Simulation summary

When the reaction MoOCl3* → MoCl3* + O* on Mo(110) precovered with 3.6 C2H5 per nm² (1.12 nm² cell) is calculated with RPBE//rev-vdW-DF2 (remark: the layer rearranges into a higher form than its reference, and a lower one may exist; only an estimate, as no saddle converged), the transition-state level on the energy profile, with the gas-phase reactant as zero is -1.61 eV and the change in apparent activation energy relative to the clean surface, both measured from the gas phase is 1.12 eV. When the reaction Rh(C2H4)2(acac)* → Rh(CH3C(O)CHC(CH2)O)(C2H4)2* + H* on Rh(111) precovered with 10.2 Si per nm² (1.57 nm² cell, acac: acetylacetonate) is calculated with RPBE//rev-vdW-DF2 (remark: the surface itself rearranges), the transition-state level on the energy profile, with the gas-phase reactant as zero is -0.31 eV. When the reaction H2* → 2 H* on Ru(10-15) precovered with 1.8 dmpd per nm² (1.69 nm² cell, dmpd: 2,4-dimethylpentadienyl) is calculated with optB88-vdW//rev-vdW-DF2 (remark: the same calculation in rev-vdW-DF2 missed its lab check on clean surfaces' barriers; any barrier to entering the layer is left out), the transition-state level on the energy profile, with the gas-phase reactant as zero is -0.47 eV. We ran RPBE//rev-vdW-DF2 on the reaction CH3CH2I* → CH3CHI* + H* on Ir(111) precovered with 11.6 F per nm² (1.03 nm² cell) (remark: any barrier to entering the layer is left out) and found that its transition-state level on the energy profile, with the gas-phase reactant as zero is 0.14 eV. When the reaction MoH2Cp2* → MoH2(Cp)* + (Cp)* on Si-terminated tetragonal MoSi2(112) precovered with 19.4 Mo per nm² (in-plane cell area 1.65 nm²) is calculated with optB88-vdW//rev-vdW-DF2 (remark: the same calculation in rev-vdW-DF2 missed its lab check on clean surfaces' barriers; the surface itself rearranges; DFT didn't follow the whole path), the transition-state level on the energy profile, with the gas-phase reactant as zero is -3.83 eV.